With LDA on r²SCAN geometries, we obtain for slip by 1/2[1-10] on (111) in boron nitride (space group F-43m) (shuffle set, free-electron concentration of 2×10²⁰ cm⁻³) (remark: not checked against measurements) an unstable stacking fault energy γ$_{usf}$ with in-plane relaxation also allowed of 6710 mJ/m².

Calculations on diffusion of the O vacancy along the (01-12) twin boundary in corundum Al2O3 (charge state 0) with r2SCAN (remark: not checked against measurements; not relaxed in its magnetic state) yield a defect formation energy at the boundary minus that of the same defect in bulk Al$_{2}$O$_{3}$ of -0.12 eV.